## intermetallic Ti5Al (Cmmm)
HSE06 results
formation energy: -0.14 eV per atom

## ordered Ge0.5Si0.5NbSb (P-4m2)
HSE06 results
formation energy: -0.49 eV per atom

## CdZnGe2Sb4 (I-4)
optPBE-vdW results
formation energy: 0.01 eV per atom

## ordered Mo0.75W0.25O2 (Pm-3m)
optB88-vdW results
remark: doubtful: a missing or small moment may come from starting with too little spin, or none
formation energy: -1.92 eV per atom